Relaxed structures from a DFT study of these cases:
- C on O's site with added H near the interface of amorphous Al2O3 on amorphous InGaZn4O7
- C on O's site near the interface of amorphous Al2O3 on amorphous InGaZn4O7

They can include metastable forms and reference structures, such as a clean host or a free molecule. Learned potentials proposed many of the starting structures, and made any amorphous part.

A periodic cell (Al52CGa11HIn11O154Zn44, charge +7), relaxed in r2SCAN:
274
Lattice="11 0 0 0 11 0 0 0 25.5228" pbc="T T T"
Al 3.701 1.31 0.011
O 5.524 3.735 0.132
Zn 3.604 4.273 0.075
Zn 0.634 1.268 0.217
Zn 2.452 6.824 0.203
O 8.681 7.77 0.28
Al 10.763 4.524 0.352
Zn 5.186 8.648 0.444
Ga 6.722 0.473 0.513
Zn 10.631 7.824 0.497
O 7.106 9.709 0.629
In 7.667 5.865 0.699
O 3.273 8.742 0.788
Zn 8.691 2.281 1.363
O 3.038 5.544 1.428
O 6.091 7.232 1.516
O 3.976 1.835 1.682
O 10.48 1.51 1.838
O 7.811 3.966 1.989
O 6.952 1.338 2.114
In 5.783 3.153 2.188
O 10.882 4.424 2.152
O 0.853 7.587 2.156
In 7.772 8.48 2.246
Zn 4.475 6.554 2.337
Zn 1.368 5.702 2.498
O 8.719 6.589 2.649
Zn 2.351 8.852 2.563
Zn 10.637 10.877 2.839
Ga 3.073 0.921 2.999
O 1.679 10.653 3.028
Zn 0.376 2.734 3.17
O 4.922 4.857 3.174
O 9.513 9.339 3.211
Zn 10.473 7.641 3.522
In 8.987 4.734 3.551
O 3.814 7.926 3.627
O 2.19 2.358 3.848
O 6.979 9.658 3.804
Zn 6.373 0.674 3.865
O 4.4 10.991 3.897
O 5.538 2.518 4.295
O 1.938 5.439 4.401
Zn 5.189 9.123 4.356
In 3.487 3.857 4.456
Zn 5.856 5.716 4.598
O 10.207 3.366 4.704
Ga 8.661 10.06 4.837
O 10.328 0.192 4.877
O 0.968 8.438 4.885
Zn 2.589 7.257 5.004
Zn 1.152 10.398 5.013
O 9.915 6.441 5.108
O 7.599 4.896 5.214
O 6.505 7.339 5.364
O 7.693 0.567 5.463
Zn 4.203 0.55 5.73
In 0.361 4.855 5.701
Zn 9.455 1.669 5.915
O 4.687 4.696 5.908
Ga 8.167 6.665 5.868
In 6.436 3.241 6.097
O 8.901 8.857 6.344
O 2.414 0.069 6.353
O 5.068 9.762 6.369
In 10.849 8.033 6.572
O 1.672 3.521 6.657
O 3.256 7.551 6.8
Zn 5.257 7.884 6.777
Zn 6.558 0.03 6.973
Zn 1.54 1.613 6.997
O 5.255 1.595 6.954
O 8.267 2.675 7.207
O 0.422 6.153 7.431
Zn 3.104 9.493 7.437
O 10.738 1.292 7.631
Zn 4.389 5.313 7.673
O 8.492 6.668 7.715
O 1.074 9.049 7.953
O 5.781 3.989 8.293
O 5.51 6.78 8.311
Zn 2.064 7.029 8.263
Zn 4.405 2.451 8.457
Ga 1.698 3.888 8.462
Zn 0.195 10.659 8.546
Zn 9.768 2.624 8.634
In 8.256 8.664 8.578
O 7.08 10.463 8.736
Zn 7.169 2.719 8.829
Zn 7.046 5.745 8.787
Zn 9.926 5.675 8.772
O 2.529 2.262 8.939
O 2.881 5.196 8.887
O 0.054 4.025 9.312
O 4.174 9.402 9.312
O 8.304 4.497 9.533
O 9.533 10.036 9.59
O 5.666 1.762 9.887
Zn 5.378 7.936 9.851
Zn 5.389 10.764 10.062
O 8.567 2.013 10.209
O 10.139 6.998 10.212
O 2.276 7.41 10.158
O 7.299 7.576 10.179
Ga 8.156 0.158 10.312
O 1.225 10.972 10.307
H 6.102 4.787 10.77
Zn 3.096 5.409 10.827
In 2.645 9.431 10.797
In 2.092 1.786 11.024
Ga 0.711 7.173 11.061
Ga 8.273 3.709 11.224
Zn 10.695 10.111 11.186
Ga 5.151 2.671 11.343
O 3.555 3.532 11.343
Zn 10.942 4.398 11.269
O 3.751 0.217 11.399
O 4.687 6.67 11.371
O 6.801 10.558 11.413
O 6.355 4.235 11.533
Zn 8.649 7.145 11.516
O 0.254 2.59 11.862
O 9.212 5.136 12.034
O 1.311 5.625 12.025
O 0.732 8.74 11.983
O 9.344 0.059 12.151
C 4.368 7.316 12.475
O 3.755 8.4 12.502
Ga 9.885 1.688 12.74
Zn 7.778 9.964 12.919
Al 3.961 0.694 13.048
O 8.329 2.76 12.961
O 5.383 1.864 13.062
O 2.615 1.759 13.24
Zn 6.168 5.4 13.155
O 8.687 8.248 13.249
O 4.746 6.72 13.569
Zn 10.698 8.598 13.698
Al 1.317 5.529 13.848
Zn 4.138 3.259 13.972
Zn 9.194 5.018 13.977
Zn 1.238 2.739 14.12
Ga 7.032 2.309 14.249
O 2.725 4.531 14.234
O 10.664 1.572 14.373
O 10.96 4.427 14.429
O 7.575 6.008 14.415
O 0.626 7.053 14.39
O 1.016 9.93 14.426
O 4.054 10.639 14.426
O 6.101 3.971 14.526
O 7.2 0.194 14.557
O 6.194 8.79 14.72
Al 7.701 7.762 14.947
Al 5.675 10.387 15.117
Al 0.244 0.248 15.277
Al 2.554 10.12 15.312
Zn 4.644 7.607 15.452
O 7.882 2.071 15.942
O 4.171 2.837 15.901
Al 6.395 5.265 15.885
O 9.039 8.307 15.894
Al 8.226 0.363 16.119
O 1.529 3.098 16.139
Al 3.002 4.306 16.118
Al 0.491 6.922 16.14
O 4.475 5.661 16.183
O 1.704 0.443 16.274
Al 0.173 4.326 16.29
O 1.613 5.573 16.298
O 3.205 8.78 16.267
O 9.892 10.78 16.258
O 6.595 7.05 16.424
O 5.42 0.134 16.716
O 10.172 5.897 16.67
O 7.584 4.532 16.963
O 0.585 8.436 17.029
Al 9.933 9.167 17.06
Al 4.91 1.876 17.151
O 9.988 3.432 17.221
Al 1.898 1.876 17.36
Al 8.128 2.865 17.525
O 7.775 10.713 17.695
Al 8.937 5.372 17.779
Al 2.2 8.664 17.818
Al 3.848 5.965 17.882
O 3.457 1.475 18.046
O 3.251 4.344 18
O 6.281 2.507 18.155
Al 6.609 7.304 18.166
Al 6.153 10.441 18.245
O 2.724 7.147 18.502
O 9.058 1.757 18.724
O 5.313 6.279 18.727
O 1.202 2.663 18.793
O 8.051 6.583 18.76
O 9.638 9.362 18.764
O 2.342 10.092 18.79
O 5.91 8.796 18.871
Al 10.391 2.991 19.064
Al 9.113 0.06 19.295
O 9.184 4.387 19.264
Al 3.441 0.365 19.403
O 5.218 0.212 19.515
Al 2.598 3.913 19.619
Al 5.878 3.03 19.804
O 1.258 5.171 19.929
O 0.893 8.324 20.038
Al 10.144 8.299 20.083
O 4.073 2.943 20.206
O 10.769 0.215 20.276
O 6.625 4.577 20.255
Al 2.146 6.871 20.285
Al 8.319 5.495 20.355
Al 5.364 5.773 20.425
Al 1.247 10.072 20.456
O 7.848 10.8 20.527
O 3.657 5.486 20.635
O 9.671 6.734 20.614
Al 5.106 8.578 20.582
O 2.5 0.327 20.862
O 10.693 2.983 20.879
O 3.388 8.249 20.92
Al 6.258 0.321 21.116
O 6.109 2.063 21.25
O 6.02 7.179 21.231
Al 0.602 4.419 21.397
O 9.532 9.047 21.57
Al 10.855 1.409 21.68
O 5.395 9.876 21.686
Al 4.459 2.546 21.951
O 2.202 3.756 21.986
O 1.863 6.555 22.085
O 8.354 5.563 22.167
Al 8.559 10.416 22.215
Al 9.117 7.276 22.268
O 1.007 9.97 22.376
O 9.317 1.102 22.479
Al 3.322 5.269 22.527
Al 2.427 0.249 22.646
Al 3.025 8.018 22.716
O 4.096 1.038 22.77
O 4.806 4.074 22.808
O 6.939 0.251 22.948
O 1.157 1.557 22.939
O 10.815 4.784 22.953
O 4.281 6.786 23.102
O 7.727 7.905 23.121
Al 6.057 7.221 23.194
O 7.628 3.347 23.436
Al 9.012 4.551 23.412
O 10.509 7.47 23.355
Al 5.127 10.446 23.438
Al 7.989 1.623 23.533
Al 10.752 9.255 23.498
O 3.328 9.769 23.484
Al 1.69 3.204 23.746
Al 0.863 6.304 23.662
O 9.104 9.92 23.885
Al 6.115 4.188 24.043
O 2.337 5.042 24.078
O 1.997 7.813 24.182
O 5.814 8.833 24.154
O 6.544 5.862 24.326
Al 7.849 8.88 24.633
O 3.102 2.671 24.672
Al 2.214 9.502 25.038
O 5.127 0.344 25.098
O 0.467 3.103 25.106
O 9.152 4.733 25.168
O 0.407 9.483 25.178
O 8.104 1.402 25.252
O 2.266 0.268 25.47
O 0.462 6.085 25.458

A periodic cell (Al52CGa11In11O154Zn44, charge +6), relaxed in HSE06:
273
Lattice="11 0 0 0 11 0 0 0 25.5228" pbc="T T T"
O 5.539 3.765 0.131
Zn 3.612 4.302 0.051
Zn 0.64 1.292 0.189
O 8.675 7.769 0.244
Al 10.779 4.536 0.33
Zn 2.385 6.888 0.267
Zn 5.184 8.645 0.416
Ga 6.726 0.479 0.498
Zn 10.624 7.837 0.459
O 7.111 9.717 0.593
In 7.684 5.863 0.692
O 3.269 8.773 0.765
Zn 8.692 2.292 1.364
O 3.046 5.565 1.41
O 6.093 7.232 1.477
O 3.991 1.814 1.661
O 10.494 1.522 1.815
O 7.823 3.982 2.004
O 6.947 1.349 2.093
O 10.906 4.438 2.115
O 0.874 7.585 2.123
In 5.799 3.169 2.187
In 7.777 8.479 2.194
Zn 4.489 6.558 2.333
Zn 1.379 5.692 2.502
O 8.706 6.593 2.607
Zn 2.366 8.868 2.559
Zn 10.662 10.893 2.821
Ga 3.099 0.936 3.007
O 1.702 10.67 3.029
O 9.527 9.347 3.121
Zn 0.365 2.77 3.155
O 4.927 4.863 3.172
Zn 10.481 7.654 3.503
In 8.945 4.781 3.598
O 3.816 7.932 3.618
O 6.986 9.65 3.73
O 2.211 2.392 3.807
O 4.416 0.01 3.911
Zn 6.375 0.689 3.863
O 5.59 2.552 4.286
In 3.483 3.881 4.432
O 1.93 5.442 4.406
Zn 5.229 9.099 4.381
Zn 5.846 5.703 4.64
O 10.195 3.399 4.671
Ga 8.656 10.027 4.753
O 10.319 0.171 4.853
O 0.96 8.433 4.864
Zn 2.59 7.266 5.001
Zn 1.148 10.393 5.012
O 9.9 6.411 5.066
O 7.586 4.958 5.264
O 7.694 0.496 5.449
O 6.436 7.368 5.363
In 0.342 4.859 5.692
Zn 4.192 0.503 5.759
Zn 9.42 1.596 5.947
O 4.635 4.697 5.904
Ga 8.15 6.807 5.885
In 6.422 3.253 6.115
O 8.886 8.745 6.143
O 2.39 0.077 6.363
O 5.058 9.74 6.377
In 10.824 8.037 6.539
O 1.613 3.521 6.673
O 3.214 7.565 6.813
Zn 5.223 7.871 6.826
O 5.269 1.559 6.943
Zn 1.503 1.61 7.034
Zn 6.57 10.983 6.986
O 8.225 2.619 7.197
O 0.368 6.169 7.41
Zn 3.051 9.487 7.462
O 10.698 1.297 7.664
Zn 4.384 5.279 7.699
O 8.44 6.76 7.757
O 1.003 9.078 7.901
O 5.782 3.941 8.209
O 5.491 6.75 8.341
Zn 2.018 7.008 8.255
Zn 4.406 2.393 8.454
Ga 1.687 3.876 8.472
Zn 9.72 2.673 8.641
Zn 0.155 10.662 8.588
Zn 7.132 2.682 8.836
Zn 9.893 5.702 8.778
In 8.237 8.597 8.8
O 7.101 10.411 8.754
O 2.518 2.251 8.934
O 2.853 5.196 8.896
Zn 6.995 5.693 8.892
O 0.056 4.038 9.315
O 4.159 9.392 9.35
O 8.359 4.468 9.462
O 9.519 10.039 9.651
O 5.623 1.758 9.916
Zn 5.308 7.873 9.891
O 2.189 7.459 10.126
Zn 5.369 10.765 10.115
O 8.519 2.026 10.239
O 10.078 7.048 10.215
Ga 8.143 0.178 10.338
O 7.23 7.506 10.295
O 1.233 10.965 10.33
Zn 3.087 5.352 10.844
In 2.63 9.412 10.838
In 2.138 1.766 11.041
Ga 0.661 7.183 11.058
Ga 8.175 3.767 11.201
Zn 10.7 10.156 11.242
Ga 5.235 2.815 11.341
O 3.539 3.487 11.339
Zn 10.941 4.356 11.268
O 3.73 0.166 11.44
O 4.553 6.673 11.384
O 6.815 10.517 11.421
O 6.41 4.207 11.556
Zn 8.626 7.085 11.594
O 0.296 2.566 11.883
O 9.23 5.114 12.003
O 1.28 5.636 12.017
O 0.687 8.733 12.007
O 9.336 0.102 12.184
C 4.303 7.294 12.504
O 3.682 8.369 12.572
Ga 9.901 1.72 12.775
Zn 7.794 9.964 12.945
Al 4.007 0.705 13.053
O 5.415 1.862 13.065
O 8.4 2.829 13.071
Zn 6.174 5.346 13.074
O 2.661 1.76 13.27
O 8.688 8.241 13.285
O 4.756 6.701 13.558
Zn 10.716 8.576 13.735
Al 1.292 5.521 13.837
Zn 9.123 4.833 13.933
Zn 4.135 3.24 13.992
Zn 1.265 2.737 14.131
Ga 7.017 2.321 14.241
O 2.702 4.527 14.241
O 10.703 1.566 14.393
O 10.951 4.431 14.441
O 7.567 5.975 14.399
O 0.668 7.049 14.424
O 4.075 10.646 14.438
O 1.032 9.934 14.454
O 7.212 0.164 14.575
O 6.077 3.958 14.556
O 6.193 8.772 14.745
Al 7.706 7.73 14.944
Al 5.687 10.371 15.13
Al 0.263 0.247 15.305
Al 2.574 10.133 15.319
Zn 4.639 7.587 15.429
O 7.872 2.053 15.943
O 4.145 2.828 15.928
Al 6.409 5.254 15.855
O 9.012 8.305 15.923
Al 8.229 0.351 16.119
Al 2.995 4.31 16.125
O 1.521 3.102 16.152
O 4.458 5.662 16.188
Al 0.509 6.909 16.163
O 1.721 0.449 16.297
Al 0.174 4.333 16.291
O 1.617 5.562 16.343
O 3.212 8.791 16.274
O 9.896 10.772 16.262
O 6.598 7.019 16.416
O 5.436 0.132 16.726
O 10.185 5.902 16.693
O 7.586 4.517 16.958
O 0.586 8.431 17.041
Al 9.932 9.159 17.064
Al 4.914 1.872 17.158
O 9.977 3.453 17.229
Al 1.922 1.895 17.369
Al 8.127 2.854 17.512
O 7.792 10.723 17.709
Al 8.945 5.347 17.773
Al 2.206 8.67 17.812
Al 3.838 5.964 17.877
O 3.259 4.34 18.016
O 3.469 1.469 18.064
Al 6.61 7.286 18.148
O 6.284 2.502 18.158
Al 6.171 10.439 18.244
O 2.721 7.152 18.502
O 9.067 1.768 18.722
O 5.299 6.295 18.725
O 8.04 6.556 18.745
O 1.207 2.673 18.795
O 9.653 9.376 18.768
O 2.354 10.083 18.8
O 5.936 8.791 18.86
Al 10.396 3.001 19.062
Al 9.122 0.071 19.286
O 9.207 4.402 19.282
Al 3.457 0.351 19.405
O 5.232 0.198 19.516
Al 2.612 3.926 19.637
Al 5.884 3.035 19.799
O 1.266 5.182 19.937
O 0.908 8.335 20.055
Al 10.163 8.336 20.094
O 4.089 2.949 20.21
O 6.625 4.582 20.247
O 10.783 0.222 20.267
Al 8.319 5.516 20.338
Al 2.16 6.877 20.28
Al 5.367 5.778 20.412
Al 1.263 10.083 20.455
O 7.869 10.804 20.528
O 3.666 5.481 20.628
O 9.636 6.787 20.594
Al 5.131 8.576 20.568
O 2.516 0.331 20.858
O 10.704 2.979 20.875
O 3.418 8.243 20.912
Al 6.275 0.321 21.11
O 6.122 2.062 21.238
O 6.038 7.176 21.216
Al 0.612 4.411 21.389
O 9.583 9.08 21.596
Al 10.873 1.408 21.672
O 5.421 9.873 21.675
Al 4.477 2.545 21.945
O 2.217 3.757 21.962
O 8.378 5.568 22.149
O 1.89 6.563 22.075
Al 8.574 10.433 22.215
Al 9.13 7.278 22.259
O 1.02 9.999 22.369
O 9.336 1.11 22.481
Al 3.334 5.267 22.512
Al 2.438 0.258 22.642
Al 3.057 8.006 22.705
O 4.111 1.038 22.759
O 4.819 4.068 22.807
O 6.955 0.261 22.936
O 1.176 1.573 22.921
O 10.826 4.793 22.934
O 4.308 6.772 23.083
O 7.739 7.92 23.088
Al 6.078 7.216 23.172
O 10.529 7.468 23.329
O 7.643 3.354 23.425
Al 9.025 4.562 23.401
Al 5.136 10.444 23.421
Al 8.003 1.631 23.524
Al 10.75 9.257 23.453
O 3.345 9.764 23.457
Al 0.891 6.308 23.644
Al 1.71 3.215 23.73
O 9.106 9.928 23.881
Al 6.13 4.195 24.038
O 2.344 5.036 24.052
O 5.825 8.827 24.128
O 2.026 7.809 24.164
O 6.578 5.864 24.303
Al 7.847 8.886 24.607
O 3.113 2.681 24.667
Al 2.217 9.508 24.995
O 5.134 0.344 25.077
O 0.478 3.119 25.074
O 0.415 9.475 25.133
O 8.1 1.419 25.241
O 9.164 4.736 25.155
O 2.264 0.279 25.402
O 0.464 6.097 25.426
Al 3.706 1.308 25.512

A periodic cell (Al52CGa11In11O154Zn44, charge +6), relaxed in HSE06:
273
Lattice="11 0 0 0 11 0 0 0 25.5228" pbc="T T T"
Zn 3.592 4.3 0.043
O 5.524 3.778 0.116
Zn 0.63 1.258 0.211
O 8.654 7.726 0.245
Al 10.774 4.497 0.327
Zn 2.319 6.946 0.369
Ga 6.716 0.447 0.519
Zn 10.596 7.816 0.456
Zn 5.178 8.633 0.461
O 7.104 9.688 0.639
In 7.668 5.833 0.696
O 3.266 8.794 0.79
Zn 8.675 2.275 1.356
O 3.032 5.553 1.394
O 6.096 7.204 1.496
O 3.977 1.817 1.637
O 10.475 1.505 1.812
O 7.803 3.965 1.986
O 6.933 1.347 2.093
O 10.898 4.407 2.112
O 0.895 7.569 2.106
In 5.771 3.16 2.181
In 7.777 8.447 2.244
Zn 4.473 6.539 2.333
Zn 1.376 5.653 2.506
O 8.735 6.567 2.594
Zn 2.371 8.88 2.59
Zn 10.648 10.878 2.826
Ga 3.096 0.937 2.991
O 1.694 10.675 3.017
Zn 0.376 2.733 3.159
O 4.916 4.852 3.158
O 9.526 9.325 3.166
In 8.979 4.744 3.545
Zn 10.516 7.658 3.516
O 3.831 7.931 3.613
O 2.219 2.392 3.792
O 7.003 9.638 3.771
O 4.421 0.005 3.874
Zn 6.382 0.694 3.861
O 5.55 2.55 4.282
O 1.945 5.453 4.385
Zn 5.218 9.126 4.366
In 3.49 3.868 4.47
Zn 5.858 5.704 4.605
O 10.221 3.407 4.658
O 10.332 0.203 4.826
Ga 8.677 10.057 4.805
O 0.966 8.428 4.864
Zn 2.61 7.264 5.01
Zn 1.139 10.395 5.02
O 9.906 6.441 5.076
O 7.604 4.889 5.194
O 7.708 0.564 5.404
O 6.529 7.33 5.368
Zn 4.201 0.521 5.724
In 0.37 4.863 5.671
Zn 9.456 1.639 5.937
O 4.657 4.751 5.879
Ga 8.169 6.626 5.884
In 6.44 3.241 6.109
O 2.413 0.074 6.326
O 8.962 8.929 6.324
O 5.099 9.759 6.345
O 1.686 3.535 6.601
In 10.849 8.022 6.57
O 3.29 7.59 6.785
Zn 5.294 7.891 6.797
Zn 6.582 0.072 6.946
O 5.254 1.579 6.91
Zn 1.568 1.626 7.015
O 8.277 2.669 7.18
O 0.467 6.145 7.374
Zn 3.103 9.509 7.439
O 10.758 1.294 7.601
Zn 4.47 5.331 7.687
O 8.548 6.751 7.694
O 1.091 9.057 7.891
O 5.815 3.956 8.132
Zn 2.108 7.034 8.246
Ga 1.742 3.924 8.4
O 5.53 6.819 8.354
Zn 4.482 2.453 8.456
In 8.29 8.763 8.536
Zn 9.794 2.635 8.618
Zn 0.228 10.663 8.567
O 7.155 10.555 8.686
O 2.572 2.282 8.832
Zn 9.968 5.683 8.757
Zn 7.212 2.856 8.867
O 2.932 5.196 8.866
Zn 7.101 5.895 8.949
O 0.126 4.006 9.291
O 4.254 9.546 9.374
O 8.361 4.576 9.481
O 9.576 10.072 9.564
Zn 5.406 8 9.892
O 5.644 1.873 9.959
Zn 5.51 10.893 10.04
O 10.347 7.043 10.092
O 2.454 7.449 10.104
O 7.38 7.648 10.117
O 8.588 2.127 10.171
O 1.25 0 10.268
Ga 8.264 0.27 10.305
Zn 3.228 5.427 10.812
In 2.739 9.543 10.839
In 2.164 1.811 10.875
Ga 0.883 7.217 10.989
Ga 8.212 3.878 11.236
Zn 0.05 4.407 11.245
Zn 10.671 10.007 11.219
O 3.529 3.522 11.349
O 6.901 10.593 11.345
Ga 5.253 2.893 11.421
O 4.76 6.771 11.425
Zn 8.829 7.224 11.384
O 3.625 0.406 11.599
O 6.432 4.294 11.592
O 9.369 5.19 11.927
O 1.021 8.794 11.897
O 9.439 0.277 12.002
O 0.489 2.633 11.957
O 1.388 5.698 12.035
C 4.393 7.406 12.51
O 3.881 8.537 12.505
O 9.309 8.641 12.611
Ga 9.959 1.827 12.726
Zn 7.978 9.991 12.793
O 8.415 2.859 12.961
Zn 6.274 5.594 13.041
O 5.532 1.951 13.143
Al 4.061 0.881 13.204
O 4.63 6.763 13.601
Zn 10.975 8.71 13.58
O 2.947 2.021 13.83
Al 1.231 5.585 13.831
Zn 9.336 5.483 13.866
O 7.73 6.542 13.869
Zn 1.251 2.772 14.05
Ga 7.038 2.602 14.16
Zn 4.143 3.479 14.305
O 10.956 4.387 14.32
O 10.687 1.616 14.382
O 0.271 6.984 14.365
O 1.089 10.06 14.398
O 6.133 4.234 14.505
O 2.672 4.801 14.458
O 4.073 10.63 14.456
O 7.175 10.709 14.462
Al 5.633 10.215 15.167
Al 0.212 0.281 15.289
Al 7.422 7.488 15.306
O 5.947 8.54 15.33
Al 2.552 10.244 15.359
Zn 4.247 7.524 15.452
O 7.721 1.866 15.813
Al 8.118 0.153 15.867
O 8.941 8.065 15.992
Al 10.839 6.955 16.105
O 9.8 10.685 16.082
O 1.507 3.191 16.191
Al 10.941 4.245 16.163
O 1.627 0.512 16.337
O 4.758 3.213 16.278
Al 2.582 4.676 16.3
Al 5.878 4.728 16.255
O 9.664 5.627 16.329
O 2.952 8.809 16.28
O 4.123 5.798 16.391
O 1.1 5.673 16.469
O 6.605 6.442 16.485
O 5.399 0.091 16.718
O 7.355 4.154 17.136
O 0.253 8.374 17.097
Al 9.568 9.236 17.122
O 9.891 3.248 17.179
Al 5.014 1.792 17.255
Al 1.873 1.954 17.401
O 7.73 10.252 17.351
Al 8.108 2.561 17.462
Al 8.692 5.15 17.707
Al 1.92 8.616 17.774
O 3.459 1.453 18.012
O 2.998 4.401 18.101
Al 3.711 5.972 18.135
Al 6.527 7.073 18.143
Al 6.159 10.238 18.139
O 6.404 2.148 18.325
O 2.619 7.213 18.579
O 9.077 1.609 18.737
O 7.997 6.44 18.736
O 5.287 6.052 18.786
O 5.875 8.602 18.809
O 2.204 10.05 18.765
O 1.15 2.616 18.862
O 9.601 9.456 18.863
Al 10.363 2.942 19.057
O 9.264 4.381 19.242
Al 3.418 0.237 19.307
O 5.196 10.976 19.459
Al 9.26 0.071 19.551
Al 5.971 2.943 19.836
Al 2.574 3.93 19.785
O 1.192 5.211 20.007
O 0.849 8.328 20.105
Al 10.121 8.357 20.126
O 4.155 2.973 20.191
O 6.691 4.485 20.304
Al 8.359 5.471 20.326
Al 2.057 6.903 20.329
O 10.849 0.224 20.389
Al 5.379 5.63 20.51
Al 1.298 10.046 20.492
O 3.632 5.473 20.627
O 9.561 6.823 20.589
Al 5.089 8.5 20.561
O 7.859 10.746 20.573
O 2.591 0.26 20.842
O 10.617 2.947 20.908
O 3.37 8.239 20.939
Al 6.23 0.211 21.07
O 6.002 7.098 21.224
O 6.109 1.946 21.257
Al 0.536 4.378 21.4
O 9.616 9.101 21.657
O 5.432 9.772 21.698
Al 10.856 1.413 21.754
Al 4.486 2.502 21.931
O 2.196 3.723 21.874
O 8.411 5.53 22.149
O 1.879 6.565 22.114
Al 9.117 7.245 22.281
Al 8.517 10.37 22.301
O 1.068 9.953 22.405
O 9.305 1.064 22.515
Al 3.306 5.267 22.506
Al 2.468 0.22 22.636
O 4.824 4.067 22.748
Al 3.044 7.995 22.739
O 4.12 1.008 22.768
O 1.203 1.552 22.919
O 6.928 0.195 22.973
O 10.818 4.745 22.966
O 4.294 6.75 23.096
O 7.721 7.937 23.058
Al 6.064 7.204 23.171
O 10.521 7.435 23.342
O 7.613 3.325 23.415
Al 9.01 4.519 23.416
Al 5.152 10.402 23.443
Al 7.953 1.6 23.531
Al 10.742 9.232 23.456
O 3.368 9.735 23.483
Al 1.714 3.187 23.727
Al 0.893 6.283 23.674
O 9.096 9.889 23.944
Al 6.112 4.187 24.023
O 2.318 4.978 24.015
O 2.027 7.782 24.206
O 5.834 8.786 24.173
O 6.596 5.848 24.274
O 3.145 2.672 24.628
Al 7.818 8.85 24.639
Al 2.212 9.501 25.005
O 5.13 0.311 25.091
O 0.493 3.084 25.079
O 0.409 9.453 25.141
O 8.073 1.397 25.243
O 9.152 4.683 25.165
O 2.257 0.276 25.382
O 0.45 6.064 25.437
Al 3.706 1.296 25.493
